{"formula": "MoBr4* on Mo(110)", "xc": "detailed balance with unit sticking on optB88-vdW//rev-vdW-DF2", "remark": "the same calculation in rev-vdW-DF2 missed its lab check on binding energies; some starts fell apart, so it may be short-lived", "log10(k_des/s⁻¹) at 200 °C": -47.4, "log10(k_des/s⁻¹) at 300 °C": -36.1, "log10(k_des/s⁻¹) at 400 °C": -28.1}
{"formula": "4H-carborundum", "case": "interstitial B atom (B_i), energetically preferred configuration in each charge state", "xc": "DD-r²SCAN", "remark": "not checked against measurements", "lowest principal value of the force dipole tensor at defect charge q = +1, Fermi level at the top of the valence band (positive when it dilates the crystal) [eV]": 0.9, "middle principal elastic dipole moment at charge +1, Fermi level at VBM (sign convention: positive expands the crystal) [eV]": 0.9, "largest eigenvalue of the defect force-dipole tensor at charge +1, with the Fermi level at the valence band edge (positive when the defect expands the lattice) [eV]": 9.5}
{"formula": "hafnium(IV) silicate", "sg": "I41/amd, No. 141", "case": "Si-site vacancy (V_Si), spin magnetic moments of 1 and 0 μB in charge states -3 and -4, respectively, metastable in charge state -3", "xc": "HISS", "remark": "one charge is never the lowest (negative U); an unsure charge correction; such values missed their lab check", "vertical emission energy for radiative capture of an electron by the defect in charge state -3 [eV]": 3.55, "vertical photoionization energy for electron emission from charge state -4 [eV]": 6.49, "vertical emission energy for radiative hole capture at charge state -4 [eV]": 1.72, "vertical hole photoionization energy of the defect in charge state -3 [eV]": 4.66}
{"formula": "Si(110) with a single fluorine atom chemisorbed on each first-layer silicon atom", "case": "etch step (*Si)(*SiF)2SiF + HF(g) → (*SiF)2SiF2 + *SiH (HF breaking the Si-Si back bond), supercell cross-section 1.25 nm²", "xc": "r²SCAN+rVV10", "remark": "not checked against measurements", "adsorption energy ΔE_ads of the unreacted species (more negative = more strongly bound) [eV]": -0.29, "E(product) − E(separated reactants) [eV]": -0.88}
{"formula": "O2 adsorbed on the Si-terminated Mo3Si(110) surface", "xc": "detailed balance with unit sticking on RPBE//rev-vdW-DF2", "remark": "the same calculation in rev-vdW-DF2 missed its lab check on binding energies", "log10(k_des/s⁻¹) at 200 °C": -2.5, "log10(k_des/s⁻¹) at 300 °C": 0.8, "log10(k_des/s⁻¹) at 400 °C": 3.0}
{"formula": "gas-phase DEA reaction CFBr2I + e⁻ → CFBr2 + I⁻", "xc": "PBE0-D3(BJ)//ωB97X-D3(BJ)", "remark": "not checked against measurements", "thermochemical threshold Eth(0 K) [eV]": -1.18}
{"formula": "AlN(0001), with NH2 on three in four of the top Al atoms and NH3 on the rest", "case": "reaction N-H* + Ru(chd)(CO)3 → N-Ru(CO)3(chd·H)* (with further changes of bonds; Ru(chd)(CO)3 = tricarbonyl(1,3-cyclohexadiene)ruthenium), 1.00 nm² cell", "xc": "ωB97M-V//r²SCAN+rVV10", "remark": "not checked against measurements; includes a surface proton's move; other bonds change too; the polar slab has an unscreened field", "reaction energy from the separated reactants to the adsorbed products [eV]": 1.42}
{"formula": "reaction SnH2(NH3)(g) → SnH(NH3)(g) + H(g)", "xc": "CCSD(T)//ωB97X-D3(BJ)", "remark": "not checked against measurements", "D_0 [eV]": 2.76}
{"formula": "hafnium(IV) oxide", "sg": "Pca21, No. 29", "case": "interstitial H atom (H_i), total spin moment of 0 μB in the +1 charge state and 1 μB in the 0 charge state", "xc": "r²SCAN + one-dimensional multiphonon theory with HSE06 coupling", "remark": "one charge is never the lowest (negative U); from an extrapolated curve; other routes probably dominate; near or past the s-wave limit, so it only shows fast capture; such values missed their lab check badly, and real capture can be far faster", "direct multiphonon electron capture cross-section at 300 K, charge state +1 [cm²]": 9.6e-17}
{"formula": "clean TiN(100) surface", "case": "reaction MoOCl4 → MoOCl3* + Cl* at a full inhibitor layer of aniline (bound by aniline → C6H6N* + ½ H2; 4.5 per nm²), in-plane cell area 1.78 nm², pressure of the gas 10 Pa", "xc": "transition-state theory on rev-vdW-DF2//r²SCAN+rVV10", "remark": "not checked against measurements; an unconfirmed saddle; its electronic state is in doubt; the adsorbed precursor is ionized, so this holds only at about one per cell; the top may be a constrained point on the way into the layer; with estimated vibrations", "lg(k/s⁻¹) for the reaction starting from the adsorbed state, 400 °C": 2.1}
{"formula": "gaseous SnCl2(SMe2)", "case": "name: dichloro(dimethyl sulfide)tin", "xc": "ωB97M-V without VV10//ωB97X-D3(BJ)", "remark": "not checked against measurements", "isotropic static electronic polarizability [Å³]": 17.8}
{"formula": "substitutional N at one S site next to a vacant S site in the same S plane of freestanding single-layer 2H-MoS2", "xc": "r²SCAN+rVV10", "remark": "a lower bound, as the guest's own compounds aren't counted; not checked against measurements", "formation energy at q = 0 under molybdenum-rich conditions with N2 gas as the nitrogen source [eV]": 1.98, "formation energy at q = 0 under sulfur-rich conditions with N2 gas as the nitrogen source [eV]": 4.75}